Simulation summary

Within r²SCAN+rVV10, the reaction N-H* + SiMe3Cl → N-SiMe2Cl* + CH4 (first ligand exchange) on (0001) surface of β-Si3N4 covered by 6.0 NH2 and 6.0 NH per nm² (1.50 nm² simulation cell) (remark: this method missed its lab check on barriers; a higher saddle may lie on the way) is found to have an activation barrier (from the adsorbed state) of 2.22 eV, a transition-state energy (relative to the separated reactants) of 1.78 eV, a reverse barrier (from the adsorbed products) of 3.01 eV and an overall barrier (largest rise from any state to a later one, desorption included) of 2.22 eV. The etch step (*O)Si(OH)3 + H3PO4(g) → *OH + Si(OH)3(OPO(OH)2)(g) (H3PO4 breaking the last Si-O back bond; once the site has reacted with 2 H2O) on (101) surface of α-cristobalite SiO2 with a single-silanol density of 4.9 nm⁻² (lateral cell size: 1.63 nm²) was studied in r²SCAN+rVV10 (remark: this method missed its lab check on barriers), where its activation barrier (from the adsorbed state) equals 1.87 eV and its transition-state energy (relative to the separated reactants) equals 0.49 eV. Within rev-vdW-DF2//r²SCAN+rVV10, the etch step (*Si)GeH(OH)2 → *Si(OH) + GeH(OH)(g) (GeH(OH) leaving) on Si(111) with a single hydrogen atom chemisorbed on each first-layer silicon atom (lateral cell size: 1.15 nm²) (remark: r2SCAN+rVV10 missed its lab check on barriers) is found to have an activation barrier of 1.01 eV and an overall barrier (largest rise from any state to a later one, desorption included) of 1.01 eV. The reaction Ru(PhEt)(Et-chd·H)* + H2 → Ru(Et-chd·H)(H2)* + PhEt (with the co-reactant's H-H bond parted) on amorphous TiO2 with 4.1 OH per nm², carrying the product of O-H* + Ru(PhEt)(Et-chd) → O-Ru(PhEt)(Et-chd·H)* (1.46 nm² cell) was studied in HSE06-D3(BJ)//r²SCAN+rVV10 (remark: not checked against measurements; a lower path may exist; from a constrained structure, not a true saddle; one patch of a glass that a learned potential made; the precursor's own reaction is doubtful), where its activation barrier (from the adsorbed state) equals 0.39 eV and its transition-state energy (relative to the separated reactants) equals 0.26 eV. The reaction O-H* + TaCl5 → O-TaCl4* + HCl (first ligand exchange) on hydroxylated alpha-Al2O3 (0001) surface with 15.3 bridging OH groups per square nanometre (1.37 nm² simulation cell) was studied in RPBE//r²SCAN+rVV10 (remark: r2SCAN+rVV10 missed its lab check on barriers; a lower path may exist), where its activation barrier (from an intermediate) equals 0.60 eV, its transition-state energy (relative to the separated reactants) equals 0.45 eV, its reverse barrier (from an intermediate) equals 0.52 eV and its overall barrier (largest rise from any state to a later one, desorption included) equals 0.60 eV. Within r²SCAN+rVV10, the ligand transfer F* + SiCl4 → Cl* + SiFCl3, which hands Cl to a top Sn atom (originally bonded to 5 O and 1 F) on surface-fluorinated rutile-type SnO2(110) with an areal F density of 9.3 nm⁻² (in-plane supercell area: 1.29 nm2) (remark: this method missed its lab check on barriers; sensitive to the slab's thickness) is found to have an activation barrier (from the adsorbed state) of 1.14 eV, a transition-state energy (relative to the separated reactants) of 0.69 eV, a reverse barrier (from the adsorbed products) of 1.92 eV and an overall barrier (largest rise from any state to a later one, desorption included) of 1.14 eV. The ligand transfer F* + AlCl3 → Cl* + AlFCl2, which hands Cl to a top Zr atom (originally bonded to 6 F) on β-phase ZrF4(100) (in-plane supercell area: 1.54 nm2) was studied in r²SCAN+rVV10 (remark: this method missed its lab check on barriers; a higher saddle may lie on the way; a lower path may exist), where its activation barrier (from the adsorbed state) equals 0.06 eV, its transition-state energy (relative to the separated reactants) equals -1.77 eV, its reverse barrier (from the adsorbed products) equals 0.15 eV and its overall barrier (largest rise from any state to a later one, desorption included) equals 1.95 eV. The reaction H2(g) + Cl* → H* + HCl(g) (exchange with a surface group; the two bonds swap partners) at a surface Ge atom next to Si on Cl-terminated Si(001)-(2×1) (2.36 nm² simulation cell) was studied in RPBE//r²SCAN+rVV10 (remark: not checked against measurements; other bonds change too), where its activation barrier (from the adsorbed state) equals 2.08 eV, its transition-state energy (relative to the separated reactants) equals 2.09 eV and its reverse barrier (from the adsorbed products) equals 1.74 eV.